1. Li4CoF6 (lithium cobalt fluoride) (#63): r2SCAN+U shortest Li–F bond length 1.92 Å, shortest Co–F bond length 2.03 Å
2. Y2NiTe (yttrium nickel telluride) (#63): r2SCAN NN Ni–Ni separation 2.61 Å, shortest Y–Ni bond length 2.77 Å, shortest Y–Te bond length 3.11 Å
3. Ba2Mg3Si4 (C2/m): r2SCAN (remark: metallic, and in good metals electrons carry most of the heat) B/G ratio 1.25, longitudinal speed of sound 5.61 km s⁻¹, transverse speed of sound 3.48 km s⁻¹, Debye sound velocity vD 3.84 km s⁻¹, T_Debye 395 K, κph,min 0.83 W m-1 K-1
4. MgCo4Si6 (magnesium cobalt silicide) (#121): r2SCAN real permittivity ε′ at 633 nm 12, imaginary relative permittivity (2nk) at 633 nm 13